Calculated properties

We ran HSE06 on r²SCAN geometries on an O atom (neighbours Ga at 1.88 Å (which has 4 O), Ga at 1.93 Å (4 O), In at 2.11 Å (6 O), In at 2.51 Å (6 O); 2.37 Å from the defect) at an O vacancy holding one H (charge -1; as H on metal; the missing O was bonded to 1 In and 2 Ga; nearest metals In at 1.6 Å, Ga at 1.7 Å, Ga at 2.0 Å, Zn at 3.4 Å and In at 3.8 Å) in amorphous In-Ga-Zn oxide (In:Ga:Zn = 1:2:1) (remark: such values missed their lab check; a learned potential made the glass; metals trap two of the electrons, and in HSE06 such forms are almost never as stable as charge +1) and found that its ¹⁷O QCC (C_Q) is 3.43 MHz and its electric field gradient asymmetry parameter is 0.30.

We ran HSE06 on r²SCAN geometries on an O atom (bonded to 2 In and 1 Zn; 2.93 Å from the defect) at interstitial H (charge +1; as a hydroxyl; nearest metals In at 2.5 Å, In at 2.5 Å, Zn at 2.6 Å, In at 2.7 Å and In at 2.7 Å) in amorphous InGaZnO4 of low density (4.75 g/cm³) (remark: such values missed their lab check; a learned potential made the glass) and found that its ¹⁷O QCC (C_Q) is 5.15 MHz.

When an O atom (bonded to 4 In; 3.44 Å from the defect) at an O vacancy (charge +2; the missing O was bonded to 3 In; nearest metals In at 2.2 Å, In at 2.6 Å, In at 2.7 Å, In at 3.4 Å and In at 3.7 Å) in glassy In2O3 is calculated with r2SCAN meta-GGA (remark: such values missed their lab check; a learned potential made the glass; includes a lasting rearrangement of the glass), the ¹⁷O QCC (C_Q) is -2.85 MHz and the electric field gradient asymmetry parameter is 0.27.

When an O atom (bonded to 1 Ga and 2 Zn; 1.74 Å from the defect) at interstitial H (charge -1; as a hydroxyl; nearest metals Ga at 2.3 Å, Ga at 2.4 Å, Zn at 2.6 Å, Zn at 2.6 Å and Zn at 2.6 Å) in amorphous In-Ga-Zn oxide (In:Ga:Zn = 2:1:1) is calculated with r2SCAN meta-GGA (remark: such values missed their lab check; a learned potential made the glass; it may ionize in a larger cell; metals trap two of the electrons, and in HSE06 such forms are almost never as stable as charge +1), the ¹⁷O QCC (C_Q) is -4.50 MHz and the electric field gradient asymmetry parameter is 0.73.

We ran LAK on r²SCAN geometries on an O atom (bonded to 3 Ga; 1.99 Å from the defect) at interstitial H (charge +1; as a hydroxyl; nearest metals Ga at 2.5 Å, Ga at 2.7 Å, Ga at 2.8 Å, Ga at 2.8 Å and Ga at 2.8 Å) in amorphous Ga2O3 (remark: such values missed their lab check; a learned potential made the glass) and found that its ¹⁷O QCC (C_Q) is 3.95 MHz.

When an O atom (bonded to 2 In and 2 Zn at 2.05 to 2.26 Å) in amorphous In-Zn-O with In:Zn = 1:5 (defect-free quenched configuration #2) is calculated with r2SCAN meta-GGA (remark: such values missed their lab check; a learned potential made the glass), the ¹⁷O QCC (C_Q) is 2.98 MHz and the electric field gradient asymmetry parameter is 0.84.

We ran HSE06 on r²SCAN geometries on an O atom (bonded to 3 Ga; 3.57 Å from the defect) at interstitial H (charge -1; as a hydroxyl; nearest metals Ga at 2.5 Å, Ga at 2.5 Å, Ga at 2.7 Å, Ga at 3.0 Å and Ga at 3.1 Å) in amorphous In-Ga-O with In:Ga = 1:5 (remark: such values missed their lab check; a learned potential made the glass; metals trap two of the electrons, and in HSE06 such forms are almost never as stable as charge +1; includes a lasting rearrangement of the glass) and found that its ¹⁷O QCC (C_Q) is 7.59 MHz.

When an O atom (bonded to 2 Ga and 1 Zn; 2.59 Å from the defect) at an O vacancy holding one H (charge +1; as H on metal; the missing O was bonded to 3 Ga; nearest metals Ga at 1.7 Å, Ga at 2.0 Å, Ga at 2.2 Å, Ga at 3.5 Å and Ga at 3.5 Å) in amorphous In-Ga-Zn-O (In:Ga:Zn = 1:3:2) is calculated with r2SCAN meta-GGA (remark: such values missed their lab check; a learned potential made the glass), the ¹⁷O QCC (C_Q) is 5.98 MHz and the electric field gradient asymmetry parameter is 0.70.

When an O atom (bonded to 2 In and 2 Zn; 3.38 Å from the defect) at an O vacancy holding one H (charge +1; as H on metal; the missing O was bonded to 1 In and 3 Zn; nearest metals Zn at 1.9 Å, Zn at 2.0 Å, Zn at 2.2 Å, In at 2.4 Å and Zn at 3.0 Å) in amorphous In-Zn-O with In:Zn = 1:1 is calculated with r2SCAN meta-GGA (remark: such values missed their lab check; a learned potential made the glass), the ¹⁷O QCC (C_Q) is 3.23 MHz and the electric field gradient asymmetry parameter is 0.41.

When an O atom (bonded to 2 In and 2 Zn at 2.01 to 2.13 Å) in amorphous In-Ga-Zn oxide (In:Ga:Zn = 5:1:6) (defect-free, quenched sample 1) is calculated with r2SCAN meta-GGA (remark: such values missed their lab check; a learned potential made the glass; the sign means little, as η is near 1), the ¹⁷O QCC (C_Q) is 2.94 MHz and the electric field gradient asymmetry parameter is 0.93.

When an O atom (bonded to 3 In at 2.11 to 2.15 Å) in amorphous In-Ga-Zn-O (In:Ga:Zn = 3:1:2) (defect-free quenched configuration #4) is calculated with r²SCAN with semicore states (remark: such values missed their lab check; a learned potential made the glass), the ¹⁷O QCC (C_Q) is 5.21 MHz.

When an O atom (bonded to 3 In; 3.23 Å from the defect) at an O vacancy holding one H (charge -1; as H on metal; the missing O was bonded to 3 In; nearest metals In at 2.1 Å, In at 2.2 Å, In at 2.3 Å, In at 2.6 Å and In at 3.6 Å) in amorphous In-Ga-Zn-O (In:Ga:Zn = 10:1:1) is calculated with LAK on r²SCAN geometries (remark: such values missed their lab check; a learned potential made the glass; it may ionize in a larger cell; metals trap two of the electrons, and in HSE06 such forms are almost never as stable as charge +1), the ¹⁷O QCC (C_Q) is 3.52 MHz.

When an O atom (bonded to 2 In and 1 Zn; 3.21 Å from the defect) at an O vacancy (charge +2; the missing O was bonded to 2 In and 2 Zn; nearest metals Zn at 2.2 Å, In at 2.4 Å, In at 2.5 Å, Zn at 2.7 Å and Ga at 3.4 Å) in amorphous In-Ga-Zn-O (In:Ga:Zn = 3:1:1) is calculated with LAK on r²SCAN geometries (remark: such values missed their lab check; a learned potential made the glass), the ¹⁷O QCC (C_Q) is 4.00 MHz.

When an O atom (bonded to 2 In, 1 Ga and 1 Zn; 3.52 Å from the defect) at interstitial H (charge -1; as a hydroxyl; nearest metals Ga at 2.2 Å, Zn at 2.2 Å, Ga at 2.5 Å, Zn at 2.6 Å and In at 3.1 Å) in amorphous In-Ga-Zn-O (In:Ga:Zn = 4:2:3) is calculated with LAK on r²SCAN geometries (remark: such values missed their lab check; a learned potential made the glass; metals trap two of the electrons, and in HSE06 such forms are almost never as stable as charge +1; includes a lasting rearrangement of the glass), the ¹⁷O QCC (C_Q) is 2.48 MHz.

We ran LAK on r²SCAN geometries on an O atom (bonded to 4 In; 2.85 Å from the defect) at interstitial H (charge -1; as a hydroxyl; nearest metals In at 2.6 Å, Zn at 2.7 Å, In at 2.7 Å, In at 2.7 Å and Zn at 2.8 Å) in amorphous In-Zn oxide (In:Zn = 2:1) (remark: such values missed their lab check; a learned potential made the glass; it may ionize in a larger cell; metals trap two of the electrons, and in HSE06 such forms are almost never as stable as charge +1) and found that its ¹⁷O QCC (C_Q) is 1.73 MHz.

We ran HSE06 on r²SCAN geometries on an O atom (bonded to 1 Ga and 3 Zn at 1.87 to 2.00 Å) in amorphous In-Ga-Zn oxide (In:Ga:Zn = 1:3:6) (defect-free, quenched sample 3) (remark: such values missed their lab check; a learned potential made the glass) and found that its ¹⁷O QCC (C_Q) is 1.49 MHz.

We ran LAK on r²SCAN geometries on an O atom (bonded to 2 In and 2 Ga; 3.67 Å from the defect) at interstitial H (charge -1; as a hydroxyl; nearest metals In at 2.6 Å, In at 2.7 Å, Ga at 2.9 Å, Ga at 3.0 Å and Ga at 3.2 Å) in amorphous In-Ga-O with In:Ga = 1:2 (remark: such values missed their lab check; a learned potential made the glass; metals trap two of the electrons, and in HSE06 such forms are almost never as stable as charge +1; includes a lasting rearrangement of the glass) and found that its ¹⁷O QCC (C_Q) is -1.53 MHz.

When an O atom (bonded to 3 Ga; 3.28 Å from the defect) at interstitial H (charge -1; as a hydroxyl; nearest metals In at 2.4 Å, Ga at 2.5 Å, In at 2.5 Å, In at 2.7 Å and Ga at 3.0 Å) in amorphous In-Ga oxide (In:Ga = 1:1) is calculated with LAK on r²SCAN geometries (remark: such values missed their lab check; a learned potential made the glass; metals trap two of the electrons, and in HSE06 such forms are almost never as stable as charge +1; includes a lasting rearrangement of the glass), the ¹⁷O QCC (C_Q) is 5.06 MHz.

We ran HSE06 on r²SCAN geometries on an O atom (bonded to 4 In; 3.20 Å from the defect) at an O vacancy holding one H (charge +1; as H on metal; the missing O was bonded to 3 In and 1 Ga; nearest metals In at 2.1 Å, In at 2.4 Å, In at 2.5 Å, Ga at 3.2 Å and Ga at 3.4 Å) in amorphous In-Ga-O with In:Ga = 3:1 (remark: such values missed their lab check; a learned potential made the glass; includes a lasting rearrangement of the glass) and found that its ¹⁷O QCC (C_Q) is -2.66 MHz.

We ran LAK on r²SCAN geometries on an O atom (bonded to 1 In, 1 Ga and 1 Zn; to 2 In, 1 Ga and 1 Zn without the defect; 3.58 Å from the defect) at an O vacancy (charge +2; the missing O was bonded to 1 In, 1 Ga and 1 Zn; nearest metals In at 2.8 Å, Zn at 2.9 Å, Ga at 3.1 Å, In at 3.3 Å and Ga at 3.5 Å) in amorphous In-Ga-Zn-O (In:Ga:Zn = 2:3:1) (remark: such values missed their lab check; a learned potential made the glass; includes a lasting rearrangement of the glass) and found that its ¹⁷O QCC (C_Q) is 5.14 MHz.

We ran r2SCAN meta-GGA on an O atom (bonded to 2 In, 1 Ga and 1 Zn; to 1 In, 1 Ga and 1 Zn without the defect; 2.55 Å from the defect) at interstitial H (charge -1; as H on metal; nearest metals In at 1.9 Å, In at 2.0 Å, Zn at 2.5 Å, Ga at 2.7 Å and Zn at 3.1 Å) in amorphous In-Ga-Zn-O (In:Ga:Zn = 2:2:1) (remark: such values missed their lab check; a learned potential made the glass; usually not the lowest form at this charge; includes a lasting rearrangement of the glass) and found that its ¹⁷O QCC (C_Q) is -2.32 MHz and its electric field gradient asymmetry parameter is 0.64.

We ran HSE06 on r²SCAN geometries on an O atom (bonded to 2 In and 2 Zn; 3.44 Å from the defect) at an O vacancy (charge +2; the missing O was bonded to 1 In and 3 Zn; nearest metals Zn at 2.0 Å, Zn at 2.3 Å, In at 2.6 Å, Zn at 2.7 Å and Zn at 3.3 Å) in amorphous In-Zn-O with In:Zn = 1:3 (remark: such values missed their lab check; a learned potential made the glass) and found that its ¹⁷O QCC (C_Q) is -2.08 MHz.

When an O atom (bonded to 1 Ga and 2 Zn; 2.79 Å from the defect) at an O vacancy (charge 0; the missing O was bonded to 2 In and 2 Zn; nearest metals Zn at 1.7 Å, In at 1.7 Å, In at 2.3 Å, Zn at 3.0 Å and Ga at 3.5 Å) in amorphous In-Ga-Zn-O (In:Ga:Zn = 1:1:2) is calculated with LAK on r²SCAN geometries (remark: such values missed their lab check; a learned potential made the glass; the structure isn't a minimum in HSE06), the ¹⁷O QCC (C_Q) is 4.36 MHz.

We ran HSE06 on r²SCAN geometries on an O atom (bonded to 2 In and 2 Zn at 1.96 to 2.19 Å) in amorphous In-Ga-Zn-O (In:Ga:Zn = 1:1:4) (defect-free quenched configuration #3) (remark: such values missed their lab check; a learned potential made the glass) and found that its ¹⁷O QCC (C_Q) is -2.67 MHz.

When an O atom (bonded to 1 Ga and 3 Zn; 2.85 Å from the defect) at an O vacancy holding one H (charge +1; as H on metal; the missing O was bonded to 2 Ga and 1 Zn; nearest metals Ga at 1.8 Å, Zn at 1.9 Å, Zn at 2.5 Å, Ga at 3.2 Å and Zn at 3.6 Å) in amorphous Ga-Zn-O with Ga:Zn = 1:2 is calculated with LAK on r²SCAN geometries (remark: such values missed their lab check; a learned potential made the glass; includes a lasting rearrangement of the glass), the ¹⁷O QCC (C_Q) is 1.66 MHz.